Task: estimate the r2SCAN result for Co on the Si site at the (101) twin boundary in C54 TiSi$_{2}$ (in place of one silicon atom 2.0 Å off the boundary plane, one impurity atom per 0.80 nm², indexed with a < b < c) (remark: not checked against measurements).
Answer: segregation energy from a substitutional site in bulk TiSi2 (negative if bound) -0.69 eV

Q: What does RPBE+D4 give for Ni substituting for Si at the coincidence interface of C54 TiSi2(001) with two sheets of graphene (one solute atom per 0.59 nm², matched at 1:4 surface cells, rotated by 0.1°, graphene strained by -2.8% and -3.4%, with a the shortest axis and c the longest) (remark: not checked against measurements; an idealized interface, with no sites tried inside the graphene)?
A: The segregation energy from a substitutional site in bulk TiSi2 (negative if bound) (most stable site) is -2.23 eV.

Q: What does r2SCAN give for Ni on an interfacial Si site (coherent interface, C54 TiSi$_{2}$(001) / O-terminated α-quartz SiO$_{2}$(0001)) (solute on the Si sublattice 1.3 Å from the interface plane, one solute atom per 0.59 nm² of interface, 1:1 surface-cell coincidence, in-plane rotation of 0.1°, in-plane strains of -2.9% and -3.4% in SiO$_{2}$, a the shortest and c the longest lattice vector) (remark: not checked against measurements; an idealized interface, with no sites tried inside the SiO2)?
A: The segregation energy from a substitutional site in bulk TiSi2 (negative if bound) is -1.36 eV.

Q: What does RPBE give for Ru_Si at the coincidence-site interface between C54 TiSi$_{2}$(001) and TiN(111) terminated by Ti (one solute atom per 1.38 nm², matched at 7:19 surface cells, rotated by 4.2°, TiN strained by -3.1% and -3.6%, with a the shortest axis and c the longest) (remark: not checked against measurements; an idealized interface, with no sites tried inside the TiN; may depend strongly on the coverage; the host has moments that may be an artifact; the interface was relaxed in a higher electronic state; the solute relaxes over 1 Å off that site)?
A: The segregation energy from a substitutional site in bulk TiSi2 (negative if bound) (most stable site) is -1.99 eV.

Task: estimate the r2SCAN result for Mg-for-Ti substitutional defect at the coincidence heterointerface between C54 TiSi$_{2}$(001) and Si-terminated 3C-SiC(111) (solute on the Ti sublattice 1.2 Å from the interface plane, one solute atom per 0.59 nm² of interface, 3:7 surface-cell coincidence, in-plane rotation of 10.7°, in-plane strains of 1.6% and 1% in SiC, a the shortest and c the longest lattice vector) (remark: not checked against measurements; an idealized interface, with no sites tried inside the SiC).
Answer: segregation energy from a substitutional site in bulk TiSi2 (negative if bound) -1.28 eV

Task: estimate the r2SCAN result for Cl substituting for Ti at the coincidence interface of C54 TiSi$_{2}$(001) with N-terminated wurtzite AlN(000$\bar{1}$) (solute on the Ti sublattice 1.1 Å from the interface plane, one solute atom per 0.79 nm² of interface, 4:9 surface-cell coincidence, in-plane rotation of 0.1°, in-plane strains of 2.5% and 1.9% in AlN, a the shortest and c the longest lattice vector) (remark: not checked against measurements; an idealized interface, with no sites tried inside the AlN; the solute relaxes over 1 Å off that site).
Answer: segregation energy from a substitutional site in bulk TiSi2 (negative if bound) -3.04 eV

Task: estimate the r2SCAN result for Ru substituting for Si at the coincidence interface of C54 TiSi2(001) with bcc Ta(110) (substituting on the most open Si site, one solute atom per 1.18 nm², matched at 6:15 surface cells, rotated by 10.7°, Ta strained by 1.6% and 0.2%, with a the shortest axis and c the longest) (remark: not checked against measurements; an idealized interface, with no sites tried inside the Ta).
Answer: segregation energy from a substitutional site in bulk TiSi2 (negative if bound) -1.01 eV